[r2SCAN meta-GGA] monoclinic Y2ZnAl2 [C2/m, #12]: net magnetization = 0.11 μ_B/atom
[r2SCAN meta-GGA] trigonal LiInSnF6 [P-31c, #163]: distance between the nearest lithium and fluorine atoms = 2.04 angstrom, distance between the nearest indium and fluorine atoms = 2.08 angstrom, distance between the nearest tin and fluorine atoms = 2.41 angstrom
[r2SCAN+rVV10] tetragonal TlCuMnTe2 [I-4m2, #119]: average volume per atom = 26.2 Å³ per atom
[r2SCAN+U] monoclinic NiTi2O2(PO4)2 [P21/c, #14]: Nv at room temperature = 5.5e+20 cm⁻³, energy separation to the next valence band of the same spin = 0.00 eV, energy spacing ΔE between the α- and β-spin valence-band tops = 0.16 eV
[r2SCAN meta-GGA] monoclinic TiNb2C2 [C2/c, #15]: average volume per atom = 12.9 Å³ per atom
[r2SCAN meta-GGA] tetragonal Sr2CuAu4Ga3 [P-4m2, #115]: per-atom electron population of the occupied Ga(4p) states = 2.6, band center ε_4p − EF of occupied Ga states = -2.99 eV
[r2SCAN meta-GGA] monoclinic Nb5W2Mo5 [C2/m, #12]: imaginary part of the interband dielectric function at 0.5 eV = 61, imaginary part of the interband dielectric function at 0.75 eV = 41, imaginary part of the interband dielectric function at 1 eV = 36, imaginary part of the interband dielectric function at 1.25 eV = 35, imaginary part of the interband dielectric function at 1.5 eV = 30, imaginary part of the interband dielectric function at 2 eV = 26
[r2SCAN+rVV10 shifted to the HSE06 gap] triclinic C9H11N3O3S2 [P-1, #2]: direct absorption edge (α = 1 μm⁻¹) = 4.21 eV, calculated absorption onset relative to the band gap = 0.07 eV, direct absorption edge (α = 10 μm⁻¹) = 4.23 eV, direct optical absorption coefficient α at λ = 589 nm = 0.00 per μm, ideal solar cell efficiency for a 0.5 μm thick absorber with direct absorption only = 0.0 %
[r2SCAN meta-GGA] orthorhombic SrAu10In [Pmmm, #47]: mean imaginary dielectric constant ε₂ due to interband transitions at wavelengths of 800 to 2500 nm = 43
[r2SCAN meta-GGA] EuSc(BO3)2 [R-3]: average electron effective mass = 11.00 m₀
[r2SCAN+rVV10] monoclinic SrLa4Te5 [C2/m, #12]: mean imaginary dielectric constant ε₂ due to interband transitions at wavelengths of 800 to 2500 nm = 12
[r2SCAN meta-GGA] orthorhombic Sc2Co3Ge5 [Cmc21, #36]: Drude plasma energy ħΩ_p = 3.12 eV, r.m.s. Fermi speed = 3.47 ×10⁵ m/s, ρλ = 18.8 ×10⁻¹⁶ Ω m², minimum plasma energy ħω_p = 1.35 eV, ħω_p (max) = 4.67 eV, electrical resistivity times electron mean free path (ρ·λ) for transport along the best axis = 8.65 ×10⁻¹⁶ Ω m²